DFT results

When hafnium digermanide/β-Ga2O3(100) is calculated with DFT-r2SCAN, the interfacial energy is -2.32 J m-2.

When CuSe2 on H-terminated diamond(110) is calculated with DFT-r2SCAN, the interfacial energy is -0.76 J m-2.

When Y5Sn3/aluminum nitride (0001) is calculated with DFT-r2SCAN, the interfacial energy is 1.33 J m-2.

We ran DFT-r2SCAN on Nb5Si3 on Si(001), with segregated O and found that its interfacial energy is 0.70 J m-2.

We ran DFT-r2SCAN on copper diselenide/silicon(110) and found that its interfacial energy is 0.13 J m-2.

When ZrNi3/AlGaN2(10-10) is calculated with DFT-r2SCAN, the interfacial energy is 0.71 J m-2.

We ran DFT-r2SCAN on Zr3Si2/silicon(001), with O segregation and found that its interfacial energy is -0.27 J m-2.

We ran DFT-r2SCAN on erbium/aluminum antimonide (001) and found that its interfacial energy is -1.74 J m-2.

We ran DFT-r2SCAN on ScRu on SiGe(110) and found that its interfacial energy is -1.18 J m-2.

When cobalt disilicide/silicon(110), with H segregation is calculated with DFT-r2SCAN, the interfacial energy is 1.05 J m-2.

When tantalum trialuminide/boron phosphide (110) is calculated with DFT-r2SCAN, the interfacial energy is 1.90 J m-2.

When La2Sn5/cadmium telluride (110) is calculated with DFT-r2SCAN, the interfacial energy is -0.17 J m-2.

We ran DFT-r2SCAN on NbPt2 on AlN(000-1) and found that its interfacial energy is 2.28 J m-2.

When Y3Si5/zinc telluride (001) is calculated with DFT-r2SCAN, the interfacial energy is 0.06 J m-2.

We ran DFT-r2SCAN on magnesium/indium phosphide (001) and found that its interfacial energy is -0.36 J m-2.

We ran DFT-r2SCAN on vanadium aluminum carbide/6H-SiC(0001) and found that its interfacial energy is 0.14 J m-2.